DFT results

[DFT-PBEsol] PdNi2InSb [P3m1, #156], +3% (0001) biaxial strain, out-of-plane dimension fixed: DOS near EF (about ±0.2 eV) = 0.570 states/eV per atom, E_strain = 29.24 meV atom⁻¹, mean biaxial stress (tension positive) = 8.923 GPa
[DFT-HSE06] ordered Si2Se2.5S0.5 [C2/m, #12]: DOS near EF (about ±0.2 eV) = 0.200 states/eV per atom